Task: estimate the r2SCAN result for La2AgZn3Ge4 (P-4m2).
Answer: volume-normalised absorption cross-section of a small spherical particle in water over 400–700 nm 12 μm²/μm³ and volume-normalised absorption cross-section of a small spherical particle in water over 700–1350 nm 4.4 μm²/μm³